Computed values

Compound  Space group  Functional  ε2^inter(3 eV)  ε2^inter(5 eV)
monoclinic CaPtInGa  C2/m, #12  r²SCAN  12  5.1
hexagonal Ta4Rh3Pd9  P-6m2, #187  r²SCAN  31  10
monoclinic V5Pt  C2/m, #12  r²SCAN  26  8.2
ScPd2Au6  C2/m  r²SCAN  14  5.8